* cadmium mercury zinc sulfide (Cd3Hg2Zn3S8) in P3m1, pressure: 3 GPa: r2SCAN meta-GGA calculated E_gap 1.05 eV
* calcium bismuth oxide (Ca4Bi2O) in I4/mmm: r2SCAN meta-GGA formation energy -1.73 eV/atom